First-principles data

| Crystal | Symmetry | Case | Functional | Remark | Result |
|---|---|---|---|---|---|
| Sn3Zn2HgP6 | P-4m2 | -3% biaxial strain in the (001) plane | PET-OMat-S (machine-learned potential) | - | E_strain 13.29 meV per atom; average in-plane stress (σxx + σyy)/2 (tensile > 0) -2.994 GPa |
| Co2PtPdO4 | C2/m | +1% uniaxial strain along [001] | PBE | doubtful | E_strain 0.780 meV per atom |